DFT results

[r²SCAN+SOC] NaSmSe2 [R-3m], positive charge carriers (holes): thermopower S with 1e+18 carriers/cm³ at 600 K = 645 uV/K, thermopower S with 1e+19 carriers/cm³ at 600 K = 448 uV/K, thermopower S with 1e+20 carriers/cm³ at 600 K = 258 uV/K, thermopower S with 1e+21 carriers/cm³ at 600 K = 94 uV/K
[r²SCAN+SOC] Na2SeO4 [Fddd], negative charge carriers (e⁻): thermopower S with 1e+18 carriers/cm³ at 600 K = -503 uV/K, thermopower S with 1e+19 carriers/cm³ at 600 K = -307 uV/K, thermopower S with 1e+20 carriers/cm³ at 600 K = -131 uV/K